First-principles data

| crystal | symmetry | method | remark | ΔE_mix vs. P21/c Ag2SiS3 and P21/c Ag2GeS3 [meV atom⁻¹] |
|---|---|---|---|---|
| Ag4 Ge1 S6 Si1 | P2_1, #4 | r2SCAN meta-GGA | doubtful: the cell and its end members may not have kept one structure | 1.060 |
| Ag8Si3GeS12 | P1 | r2SCAN meta-GGA | doubtful: the cell and its end members may not have kept one structure | 0.564 |